According to PBE+U, Cs4SrMn3F12 (R-3m) has an E$_f$ of -3.18 eV/atom.
At the DFT-PBE level, trigonal AgInSn (P3m1) shows an E$_f$ of 0.05 eV/atom.
At the rev-vdW-DF2 level, rhombohedral Ge$_2$SSb$_2$Te$_4$ (R3m) shows an E$_f$ of -0.12 eV/atom.
At the DFT-PBE level, monoclinic CoPdPt$_2$Si$_4$ (Pm) shows an E$_f$ of -0.62 eV/atom.
According to DFT-PBE, trigonal Co$_4$Fe$_3$Ga$_3$Ni$_2$ (P$\bar{3}$m1) has an E$_f$ of -0.21 eV/atom.
Measurements on BaH2 (Pnma) find a formation enthalpy of -171.2 kJ/mol (298 K). At the DFT-PBEsol level, BaH2 (P63/mmc) shows an E$_f$ of -0.52 eV/atom.
At the TPSS level, rhombohedral Al$_3$InO$_6$ (R3) (remark: doubtful: it includes the strain energy of another functional's geometry) shows an E$_f$ of -2.71 eV/atom.
At the DFT-PBEsol level, orthorhombic O$_8$Ti$_3$W (Cmmm) (remark: doubtful: it includes the strain energy of another functional's geometry) shows an E$_f$ of -2.83 eV/atom.
At the DFT-PBE level, rhombohedral AlIn$_2$O$_6$Sc (R3) (remark: doubtful: it includes the strain energy of another functional's geometry) shows an E$_f$ of -2.31 eV/atom.
According to DFT-PBE, cubic AgCdMgSn (F$\bar{4}$3m) (remark: doubtful: it includes the strain energy of another functional's geometry) has an E$_f$ of 0.10 eV/atom.
At the PET-OMat-S (machine-learned potential) level, tetragonal CsH$_2$Rb (P4/mmm) shows an E$_f$ of -0.11 eV/atom.
According to DFT (r2SCAN), orthorhombic C$_3$GePb$_4$ (Amm2) has an E$_f$ of 1.23 eV/atom.
At the DFT (LDA) level, BaCaSb4O12 (P-31m) (remark: doubtful: it includes the strain energy of another functional's geometry) shows an E$_f$ of -2.17 eV/atom.
According to DFT (LDA), rhombohedral SSeZn$_2$ (R$\bar{3}$m) (remark: doubtful: it includes the strain energy of another functional's geometry) has an E$_f$ of -0.49 eV/atom.
At the DFT-PBEsol level, monoclinic Nb$_3$P$_4$Ta (C2) shows an E$_f$ of -1.09 eV/atom.
At the PBE+D3 level, Cu2InAlO4 (P-3m1) (remark: doubtful: it includes the strain energy of another functional's geometry) shows an E$_f$ of -1.50 eV/atom.
According to LAK, trigonal AlAuTe$_2$ (P$\bar{3}$m1) has an E$_f$ of -0.03 eV/atom.
As measured, SiC (P63mc) has a formation enthalpy of -65.2 kJ/mol (6H, 298 K). According to SevenNet-l3i5+D3(BJ) (machine-learned potential), moissanite-6H (silicon carbide) (initial symmetry P63mc) has an E$_f$ of -0.32 eV/atom.
At the SevenNet-l3i5 (machine-learned potential) level, orthorhombic Hf$_2$KLaO$_6$ (Pmm2) shows an E$_f$ of -3.30 eV/atom.
At the rVV10 level, hexagonal Co$_3$GeSi$_2$W$_3$ (P$\bar{6}$2m) (remark: doubtful: it includes the strain energy of another functional's geometry) shows an E$_f$ of -0.13 eV/atom.
At the optB88-vdW level, monoclinic Se$_2$SnTe$_2$Ti (Pm) shows an E$_f$ of -0.58 eV/atom.
Experimentally, ZnSiO3 (phase not stated) has a formation enthalpy of -294.6 kcal/mol (298 K). At the SevenNet-0 (machine-learned potential) level, ZnSiO3 (Ibam) (started as Ibam) shows an E$_f$ of -2.28 eV/atom.
According to PBE+U, orthorhombic CrDyLiO$_4$ (Pmmn) has an E$_f$ of -2.77 eV/atom.
At the DFT (r2SCAN) level, hexagonal NbScSe$_4$ (P$\bar{6}$m2) (remark: doubtful: it includes the strain energy of another functional's geometry) shows an E$_f$ of -1.04 eV/atom.